Q: What does r2SCAN give for MgPd2Cu2 in C2/m?
A: The bulk modulus B is 134 GPa.

Q: What does r2SCAN give for Zn2Ga2Sn in I4/mmm?
A: The bulk modulus B is 64 GPa.